DFT results

compound  space group  theory  average volume per atom [Å³ per atom]
hexagonal Ti3Co3GeSi2  No. 174  PET-OMat-S (machine-learned potential)  13.2